First-principles data

[TASK] Te2Se (R3m) (remark: doubtful): electron band mass = 0.18 mₑ
[HSE06] Y3Sc5N8 (C2/m), neutral interstitial Cu, calculated in a cell of 32 atoms: calculated largest spacing between adjacent energy levels near the Fermi level = 0.729 eV, calculated energy of the lowest unoccupied state relative to the highest occupied state = 0.000 eV
[AM05] BaSr2SnO (P4/mmm): formation energy = -1.57 eV/atom
[r2SCAN] SrAuIn (Pnma), (010) surface plane, 7.1 Å thick layer: average nearest-neighbour interatomic distance = 2.910 angstrom, extent of the slab's atomic coordinates along the surface normal = 4.813 angstrom, shortest interatomic distance d_min = 2.794 angstrom
[PBEsol] Cd4HgSeTe4 (Cm), (010) surface plane, 4.5 Å thick layer: calculated band gap = 1.79 eV
[LDA] Hf6PdGa2 (P-62m), (10-10) surface, 6.7 Å film: work function = 3.84 eV
[MS0] Ti3Fe8Al (R3m), neutral Fe vacancy (site 2 of 4), calculated in a cell of 36 atoms (remark: doubtful): spin polarisation in the vicinity of the Fermi level = -1.50 %, net magnetic moment of the simulation cell (spin only) = 31.02 μB, largest single-site spin moment (m_max) = 1.912 μB
[PBEsol] Mg2Sc3Cu (P4/mmm): atomic volume = 20.7 Å^3/atom
[LDA] UCu2Ge2 (I4/mmm), Y substituting for U, 1 in 5 (remark: doubtful: it includes the strain energy of another functional's geometry): substitutional energy = -2.17 eV
[r2SCAN] PdAu2Zn6 (C2/m): formation energy = -0.27 eV/atom
[LDA] MgTi4S8 (R-3m), Se substituting for S (4-fold site), 12.5% Se: DOS near EF (about ±0.4 eV) = 0.442 states/eV per atom
[vdW-DF] K2CaSn2S4 (C2/m), (010) surface, 6.0 Å film: electron affinity = 2.06 eV
[RS-DDH] NaBTiO4 (I-4), Zn at the B position, substitution level 1/5: net magnetic moment of the simulation cell (spin only) = 1 μB, largest single-site spin moment (m_max) = 0.083 μB
[MS-B86bl] WNi3 (P6_3/mmc), (0001) surface plane, 8.4 Å thick layer: calculated band gap = 0.00 eV
[PET-OMat-S (machine-learned potential)] Ge2BiGaTe5 (R3m), neutral Bi vacancy, 36-atom supercell, elemental reference states (remark: doubtful: it includes the strain energy of another functional's geometry): E_f = 1.27 eV
[r2SCAN+D3(BJ)] Bi5SbTe9 (P3m1): lattice parameter a = 4.375 angstrom, length of lattice vector c = 31.36 angstrom
[HSE06] Nb2W6Mo3 (C2/m), (100) surface plane, 14.2 Å thick layer: calculated band gap = 0.00 eV
[PET-OMat-S (machine-learned potential)] Zr3N (R-3c), neutral N vacancy, 32-atom cell, N-rich: E_f = 4.06 eV
[r2SCAN] Ga2AlNP2 (P3m1): formation energy = -0.43 eV/atom
[PBEsol] Nb3Mo2CrC6 (C2/m): density = 7.766 g/cm3, average nearest-neighbour interatomic distance = 2.166 angstrom, lattice parameter a = 12.31 angstrom, lattice parameter b = 2.960 angstrom, length of lattice vector c = 7.590 angstrom, lattice angle β of the conventional cell = 113.1 degrees
[r2SCAN] Y6NiIn2 (P-62m): lattice parameter a = 8.757 angstrom, length of lattice vector c = 3.750 angstrom
[PBEsol] GaAl4As2Sb3 (I-4m2): bulk modulus = 59 GPa
[r2SCAN] Ti4Co16Cu3Ni (P-43m) (remark: doubtful): atomic volume = 11.9 Å^3/atom
[r2SCAN] Y2ScTe2 (P4/mbm), (100) surface, 12.0 Å film: surface energy γ = 0.86 J m-2
[r2SCAN] InGa2Al3As6 (R3), Ge at the As position (site 3 of 4), substitution level 1/24: lattice parameter a = 7.019 angstrom, length of lattice vector c = 20.01 angstrom, mean dopant-site bond length (CN = 4) = 2.438 angstrom, relative variation of the volume per atom = 0.160 %
[r2SCAN+rVV10] RuFeTe4 (P2/m), I at the Te position (3-fold site), substitution level 1/16 (remark: doubtful: the run may have ended in a false, metastable or unconverged electronic or spin state): substitutional energy = 1.14 eV
[PBEsol] EuHgPb (P6_3mc), (10-10) surface plane, 8.6 Å thick layer: work function = 4.15 eV
[r2SCAN] LaFeSi2 (Cmcm), (100) surface plane, 10.3 Å thick layer: work function = 3.63 eV
[PBEsol] LaZn2In (Pmma), (001) surface, 23.0 Å film: DOS near EF (about ±0.2 eV) = 0.438 states/eV per atom
[PBEsol] ordered Cd0.5Hg0.5S (P3m1) (remark: doubtful: the gap is so narrow that the bands may be crossed or inverted): calculated band gap = 0.13 eV
[HSEsol] D019 Co3Pt, (0001) surface plane, 4.1 Å thick layer: magnetic moment per atom = 1.71 μB/atom
[r2SCAN] CdZnO2 (R3m), Se substituting for O (next to 3 Cd and 1 Zn), 1 in 16: substitutional energy = 2.81 eV